Simulation summary

r²SCAN on r²SCAN+rVV10 geometries gives a surface Hf atom (bonded to 6 O, and to Cl of the adsorbate; 1.3 Å below the adsorbate-free surface's top heavy atom; one of 2 alike) beside reacted SiH3Cl (split into SiH3 (on O) and Cl (on Hf)) on pristine monoclinic HfO2(-111) (surface coverage 0.76 nm⁻²) (remark: other products may be lower) a Bader charge of Hf (ground state) of 2.62 e, a Bader charge of Hf (with the core hole, counting its charge) of 2.74 e and a range of the initial-state Hf 4f7/2 shifts over the like atoms (highest less lowest) of 0.22 eV.